GaTeCl [Pnnm, #58] by r2SCAN, of the electrons alone, at long wavelengths → refractive index 2.364, birefringence 0.517
3R-AgScO₂ by r2SCAN, of the electrons alone, at long wavelengths → refractive index 2.318, birefringence 0.090
Ca2Pb7F18 [P42/mnm] by r2SCAN, of the electrons alone, at long wavelengths → refractive index 1.728, birefringence 0.000
AlB2P3O12 [P1] by r2SCAN, of the electrons alone, at long wavelengths → refractive index 1.469, birefringence 0.040
Al2SiO5 [Imm2] by r2SCAN, of the electrons alone, at long wavelengths → refractive index 1.510, birefringence 0.038; vs measured: Al2SiO5 (sillimanite, Pnma): refractive index 1.66 (at 589 nm), size of the birefringence 0.02 (single crystal, at 589 nm)
Sr5Au2O8 [I4/mmm] by r2SCAN, of the electrons alone, at long wavelengths → refractive index 2.070, birefringence 0.152
BiPSe2S2 [P-1] by r2SCAN, of the electrons alone → refractive index 2.754, birefringence 0.697
Ca₂ScNbO₆ [P2₁/c, #14] by r2SCAN, of the electrons alone, at long wavelengths → refractive index 2.130, birefringence 0.023
neodymium orthotantalate (NdTaO₄) [P2₁, #4] by PBEsol, of the electrons alone, at long wavelengths → refractive index 2.261, birefringence 0.051
dilithium carbonate (Li₂CO₃) [Cmc2₁, #36] by r2SCAN, of the electrons alone, at long wavelengths → refractive index 1.549, birefringence 0.122; vs measured: Li2CO3 (monoclinic, C2/c): refractive index 1.43 (at 589 nm, lower of two listed values)
galenobismutite (PbBi₂S₄) by r2SCAN, of the electrons alone, at long wavelengths → refractive index 3.497, birefringence 0.410
LuCuSe₂ [P2/m, #10] by r2SCAN, of the electrons alone → refractive index 2.909, birefringence 0.079